- TaNi6Cd (P4/mmm): r2SCAN meta-GGA heat of formation -0.14 eV/atom
- hexagonal InGaO3 (P63/mmc), +2.25% shear strain between [0001] and [11-20]: HSE12 computed band gap 3.78 eV [experiment: unstrained InGaO3 (β-Ga2O3 type, C2/m): band gap 3.3 eV (approximate)]